Simulation summary

a Si dangling bond (backed by two C and one N) near the interface of nitrided SiO2 on 4H-SiC(11-20), 0.6 Å into the 4H-SiC from interface 2, total charge +1, reaction: Si-H → bare Si + H in a nearby bond by HISS (remark: one path at one site in one model; the bonds that change differ from those named; an end point may not be fully relaxed; the same calculation in HSE06 missed its lab check) -> energy of the transition state relative to the neutral passivated site alone and a hole at the valence edge of 4H-SiC 1.93 eV, energy of the final state relative to the neutral passivated site alone and a hole at the valence edge of 4H-SiC 1.60 eV